Simulation summary

[r2SCAN meta-GGA] V2S3 [R-3c], (11-20) facet, slab thickness = 5.6 Å (remark: doubtful: the cells may be in different spin or electronic states, so their differences needn't come from the stated change): γ_surf = 0.85 J/m^2
[DFT (PBEsol)] Ga4InP2Sb3 [R3m], (11-20) facet, slab thickness = 8.4 Å: γ_surf = 0.54 J/m^2
[r²SCAN+SOC] TiIr [Cmcm], (010) surface, 12.2 Å film (remark: doubtful: it includes the strain energy of another functional's geometry): γ_surf = 2.54 J/m^2
[r2SCAN meta-GGA] Heusler GaRu2Mn [Fm-3m], (110) facet, slab thickness = 8.4 Å (remark: not the ground state; doubtful): γ_surf = 2.34 J/m^2
[r2SCAN meta-GGA] ScHfZn2 [P4/mmm], (110) surface, 9.2 Å film: γ_surf = 1.61 J/m^2
[DFT-LDA] V4W3Mn [P4/mmm], (110) surface, 4.2 Å film (remark: doubtful: it includes the strain energy of another functional's geometry): γ_surf = 3.48 J/m^2
[HSE06 hybrid DFT] Ni3PtFe3Mn [P4mm], (110) facet, slab thickness = 3.7 Å (remark: doubtful: it includes the strain energy of another functional's geometry): γ_surf = 1.89 J/m^2
[r²SCAN+SOC] Ga2Nb2Ti [P4/mbm], (101) facet, slab thickness = 12.4 Å (remark: doubtful: it includes the strain energy of another functional's geometry): γ_surf = 2.37 J/m^2
[HSE06 hybrid DFT] SnLi2K2Te4 [Fmm2], (110) facet, slab thickness = 17.3 Å (remark: doubtful: it includes the strain energy of another functional's geometry): γ_surf = 0.18 J/m^2
[HSE06 hybrid DFT] Co2Zn2Ga [P4/mbm], (100) surface, 5.9 Å film (remark: doubtful: it includes the strain energy of another functional's geometry): γ_surf = 0.77 J/m^2
[HSE06 hybrid DFT] GaHg2CsSe4 [I222], (001) facet, slab thickness = 13.7 Å: γ_surf = 0.09 J/m^2
[DFT (PBEsol)] Ru5PdGa6 [Immm], (001) surface, 6.4 Å film: γ_surf = 1.97 J/m^2
[DFT (PBEsol)] Ti2MoAl [P4/mmm], (110) surface, 9.1 Å film: γ_surf = 2.31 J/m^2
[PET-MAD-S 1.6 (machine-learned potential)] Ag2Ta3 [I4/mmm], (110) facet, slab thickness = 4.7 Å: γ_surf = 1.92 J/m^2
[rMS-RPBEl] W3Ta [Immm], (010) facet, slab thickness = 6.7 Å (remark: doubtful: it includes the strain energy of another functional's geometry): γ_surf = 3.42 J/m^2
[r²SCAN+SOC] AuRh2Zr2 [P4/mbm], (100) facet, slab thickness = 11.0 Å (remark: doubtful: the cells may differ in a second way, such as a distortion that only some of them made, so their differences needn't come from the stated change): γ_surf = 1.85 J/m^2
[MACE-MPA-0 (machine-learned potential)] PdCo5Fe [R3m], (11-20) facet, slab thickness = 3.8 Å: γ_surf = 2.18 J/m^2
[r²SCAN+rVV10] TaW4Ir5 [P4/mmm], (110) surface, 3.9 Å film: γ_surf = 3.69 J/m^2
[MS0] ZrAgAl [P63/mmc], (11-20) surface, 9.1 Å film (remark: doubtful: it includes the strain energy of another functional's geometry): γ_surf = 1.63 J/m^2
[DFT (PBEsol)] HfSc2Mg [P4/mmm], (110) facet, slab thickness = 4.5 Å: γ_surf = 1.24 J/m^2
[DFT (PBEsol)] GaCoGe [F-43m], (110) facet, slab thickness = 9.8 Å: γ_surf = 1.36 J/m^2
[MEAM (force field)] Cu4Pd [C2/m], (010) facet, slab thickness = 5.5 Å: γ_surf = 1.51 J/m^2
[PET-OMat-S (machine-learned potential)] PtNbSi [Pnma], (001) facet, slab thickness = 11.0 Å: γ_surf = 2.15 J/m^2
[HSEsol] AuInSb [P3m1], (11-20) surface, 8.1 Å film (remark: doubtful: it includes the strain energy of another functional's geometry): γ_surf = 0.69 J/m^2